First-principles data

| compound | symmetry | case | functional | remark | most positive thermodynamically stable charge state [e] | lowest thermodynamically stable charge state [e] |
|---|---|---|---|---|---|---|
| Al₃InP₄ | No. 215 | Ce-on-Al substitution (CeAl), an ordered alloy | r²SCAN with HSE06 band edges | not checked against measurements | 1 | 0.00 |
| zinc-blende ZnS | - | Cl interstitial (Clᵢ) | r²SCAN with HSE06 band edges | a lower state may be missing | 1 | -1 |